Computed values

According to r2SCAN+U+V (U and V by linear response), V2Cs2HF5 (Amm2, no. 38) (element: V) has an energy gap at the r²SCAN+U+V level of 5.71 eV.